- ω-Hf: DFT (PBEsol) (remark: without LO-TO splitting) highest-frequency Γ mode without LO–TO splitting 121 1/cm